Simulation summary

Q: What does r2SCAN give for Ga4NP2As (space group P3m1) (at 7.5 GPa) (remark: doubtful: the result may have an error that comes from the set-up or the analysis)?
A: The mean distance between the Ga site and its first-shell neighbors is 2.227 angstrom.

Task: estimate the r2SCAN result for La5Ga4 (space group C2/m).
Answer: mean distance between the Ga site and its first-shell neighbors 2.623 angstrom